{"compound": "La2Rh3Au", "space_group": "R-3m", "system": "neutral Rh-on-La antisite, 24-atom cell", "method": "r2SCAN", "mean outward relaxation of the nearest neighbours around the defect [Å]": -0.082, "maximum atomic displacement in the host lattice [Å]": 0.695}
{"compound": "rhombohedral Na2LiTlCl6", "space_group": "R3", "system": "neutral missing sodium atom (site 2 of 2), calculated in a cell of 40 atoms", "method": "r2SCAN", "mean outward relaxation of the nearest neighbours around the defect [Å]": 0.009, "maximum atomic displacement in the host lattice [Å]": 0.292}
{"compound": "ZnPVO5", "space_group": "C2/c", "system": "neutral P-on-V antisite, 32-atom cell", "method": "HSE06", "remark": "doubtful: the cell's symmetry or starting geometry may have kept it from a lower structure", "mean outward relaxation of the nearest neighbours around the defect [Å]": 0.041, "maximum atomic displacement in the host lattice [Å]": 0.367}
{"compound": "tetragonal La2Ir3RhGe4", "space_group": "P-4m2", "system": "neutral iridium-on-germanium antisite defect (site 3 of 3), calculated in a cell of 30 atoms", "method": "r2SCAN", "mean outward relaxation of the nearest neighbours around the defect [Å]": 0.013, "maximum atomic displacement in the host lattice [Å]": 0.139}
{"compound": "monoclinic Ca2MnSnSe4", "space_group": "P2/m", "system": "neutral tin-on-selenium antisite defect (next to 3 Ca, 1 Mn and 2 Sn), calculated in a cell of 32 atoms", "method": "r2SCAN", "mean outward relaxation of the nearest neighbours around the defect [Å]": 0.055, "maximum atomic displacement in the host lattice [Å]": 0.137}
{"compound": "orthorhombic Mn6B2Si", "space_group": "Immm", "system": "neutral missing silicon atom (12-fold site), calculated in a cell of 36 atoms", "method": "r2SCAN", "mean outward relaxation of the nearest neighbours around the defect [Å]": -0.026, "maximum atomic displacement in the host lattice [Å]": 0.109}
{"compound": "monoclinic NbMoS2Se2", "space_group": "Pm", "system": "neutral missing sulfur atom (site 3 of 4), calculated in a cell of 24 atoms", "method": "r2SCAN+rVV10", "mean outward relaxation of the nearest neighbours around the defect [Å]": 0.006, "maximum atomic displacement in the host lattice [Å]": 0.076}
{"compound": "monoclinic GeSi5", "space_group": "P2/c", "system": "neutral silicon-on-germanium antisite defect, calculated in a cell of 48 atoms", "method": "r2SCAN", "mean outward relaxation of the nearest neighbours around the defect [Å]": -0.033, "maximum atomic displacement in the host lattice [Å]": 0.035}
{"compound": "Na2NiVF7", "space_group": "Imma", "system": "neutral V-on-Ni antisite, 44-atom cell", "method": "HSE06", "remark": "not the ground state", "mean outward relaxation of the nearest neighbours around the defect [Å]": 0.049, "maximum atomic displacement in the host lattice [Å]": 0.082}
{"compound": "orthorhombic WCoPt", "space_group": "Imm2", "system": "neutral tungsten-on-platinum antisite defect, calculated in a cell of 27 atoms", "method": "r2SCAN", "mean outward relaxation of the nearest neighbours around the defect [Å]": -0.021, "maximum atomic displacement in the host lattice [Å]": 0.165}
{"compound": "tetragonal Zn2SnSiN4", "space_group": "I-4", "system": "neutral tin-on-zinc antisite defect (site 1 of 2), calculated in a cell of 40 atoms", "method": "r2SCAN", "mean outward relaxation of the nearest neighbours around the defect [Å]": 0.141, "maximum atomic displacement in the host lattice [Å]": 0.146}
{"compound": "hexagonal YPd3Al2", "space_group": "P63/mmc", "system": "neutral missing palladium atom (4-fold site), calculated in a cell of 36 atoms", "method": "r2SCAN", "mean outward relaxation of the nearest neighbours around the defect [Å]": -0.028, "maximum atomic displacement in the host lattice [Å]": 0.244}
{"compound": "CaCu4In", "space_group": "F-43m", "system": "neutral Ca-on-In antisite, 24-atom cell", "method": "r2SCAN", "mean outward relaxation of the nearest neighbours around the defect [Å]": 0.035, "maximum atomic displacement in the host lattice [Å]": 0.066}
{"compound": "trigonal Li2UN2", "space_group": "P-3m1", "system": "neutral lithium-on-uranium antisite defect, calculated in a cell of 30 atoms", "method": "PBEsol", "mean outward relaxation of the nearest neighbours around the defect [Å]": 0.150, "maximum atomic displacement in the host lattice [Å]": 0.240}
{"compound": "PtPd3In4", "space_group": "R-3m", "system": "neutral Pd-on-In antisite (next to 7 Pd and 1 Pt), 32-atom cell", "method": "r2SCAN", "mean outward relaxation of the nearest neighbours around the defect [Å]": 0.080, "maximum atomic displacement in the host lattice [Å]": 0.221}
{"compound": "orthorhombic LaZnAl", "space_group": "Pnma", "system": "neutral aluminum-on-zinc antisite defect, calculated in a cell of 24 atoms", "method": "r2SCAN", "mean outward relaxation of the nearest neighbours around the defect [Å]": 0.020, "maximum atomic displacement in the host lattice [Å]": 0.053}
{"compound": "HfAgZn14", "space_group": "Amm2", "system": "neutral Zn vacancy (next to 12 Zn), 32-atom cell", "method": "r2SCAN", "mean outward relaxation of the nearest neighbours around the defect [Å]": -0.121, "maximum atomic displacement in the host lattice [Å]": 0.560}
{"compound": "tetragonal La8Ge5Sn", "space_group": "I-4", "system": "neutral tin-on-germanium antisite defect (site 1 of 2), calculated in a cell of 28 atoms", "method": "r2SCAN", "mean outward relaxation of the nearest neighbours around the defect [Å]": 0.063, "maximum atomic displacement in the host lattice [Å]": 0.103}
{"compound": "hexagonal neptunium diboride", "space_group": "P6/mmm", "system": "neutral missing boron atom, calculated in a cell of 24 atoms", "method": "PBEsol", "mean outward relaxation of the nearest neighbours around the defect [Å]": 0.085, "maximum atomic displacement in the host lattice [Å]": 0.085}
{"compound": "Hf3ZrN2", "space_group": "C2/m", "system": "neutral Zr vacancy, 36-atom cell", "method": "r2SCAN", "mean outward relaxation of the nearest neighbours around the defect [Å]": 0.103, "maximum atomic displacement in the host lattice [Å]": 0.106}
{"compound": "monoclinic YNi11Si", "space_group": "C2/m", "system": "neutral silicon-on-nickel antisite defect (next to 12 Ni, 1 Si and 1 Y), calculated in a cell of 26 atoms", "method": "PBEsol", "mean outward relaxation of the nearest neighbours around the defect [Å]": -0.001, "maximum atomic displacement in the host lattice [Å]": 0.149}
{"compound": "monoclinic Cd5S2SeTe2", "space_group": "Cm", "system": "neutral missing sulfur atom (site 1 of 2), calculated in a cell of 30 atoms", "method": "HSE06", "mean outward relaxation of the nearest neighbours around the defect [Å]": -0.126, "maximum atomic displacement in the host lattice [Å]": 0.654}
{"compound": "FrLiWO4", "space_group": "I-4", "system": "neutral Fr vacancy, 28-atom cell", "method": "r2SCAN", "mean outward relaxation of the nearest neighbours around the defect [Å]": 0.017, "maximum atomic displacement in the host lattice [Å]": 0.176}
{"compound": "orthorhombic ZrSb", "space_group": "Cmcm", "system": "neutral missing zirconium atom (10-fold site), calculated in a cell of 36 atoms", "method": "r2SCAN", "mean outward relaxation of the nearest neighbours around the defect [Å]": 0.008, "maximum atomic displacement in the host lattice [Å]": 0.161}
{"compound": "rhombohedral Ti3Pd4", "space_group": "R-3", "system": "neutral missing titanium atom, calculated in a cell of 28 atoms", "method": "r2SCAN", "mean outward relaxation of the nearest neighbours around the defect [Å]": -0.084, "maximum atomic displacement in the host lattice [Å]": 0.781}
{"compound": "triclinic In6GaP7", "space_group": "P1", "system": "neutral missing indium atom (site 3 of 3), calculated in a cell of 28 atoms", "method": "r2SCAN", "mean outward relaxation of the nearest neighbours around the defect [Å]": -0.201, "maximum atomic displacement in the host lattice [Å]": 0.247}
{"compound": "monoclinic HfZrTaSi6", "space_group": "P2", "system": "neutral hafnium-on-tantalum antisite defect, calculated in a cell of 36 atoms", "method": "r2SCAN", "mean outward relaxation of the nearest neighbours around the defect [Å]": 0.034, "maximum atomic displacement in the host lattice [Å]": 0.043}
{"compound": "orthorhombic VMo2TaS8", "space_group": "Pmm2", "system": "neutral missing sulfur atom (next to 2 Mo and 1 V), calculated in a cell of 24 atoms", "method": "r2SCAN+D3(BJ)", "mean outward relaxation of the nearest neighbours around the defect [Å]": 0.085, "maximum atomic displacement in the host lattice [Å]": 0.353}
{"compound": "orthorhombic In2Ga3BAs6", "space_group": "Pmm2", "system": "neutral gallium-on-indium antisite defect (site 1 of 2), calculated in a cell of 24 atoms", "method": "r2SCAN", "mean outward relaxation of the nearest neighbours around the defect [Å]": -0.141, "maximum atomic displacement in the host lattice [Å]": 0.151}
{"compound": "monoclinic Y4Se5Te", "space_group": "C2/m", "system": "neutral missing selenium atom (site 2 of 3), calculated in a cell of 30 atoms", "method": "r2SCAN", "mean outward relaxation of the nearest neighbours around the defect [Å]": 0.394, "maximum atomic displacement in the host lattice [Å]": 0.425}
{"compound": "orthorhombic Ag2ZnSnS2Te2", "space_group": "Fmm2", "system": "neutral missing sulfur atom, calculated in a cell of 32 atoms", "method": "r2SCAN", "mean outward relaxation of the nearest neighbours around the defect [Å]": -0.249, "maximum atomic displacement in the host lattice [Å]": 0.917}
{"compound": "hexagonal CsZnAs", "space_group": "P-6m2", "system": "neutral missing zinc atom, calculated in a cell of 36 atoms", "method": "r2SCAN", "mean outward relaxation of the nearest neighbours around the defect [Å]": 0.106, "maximum atomic displacement in the host lattice [Å]": 0.161}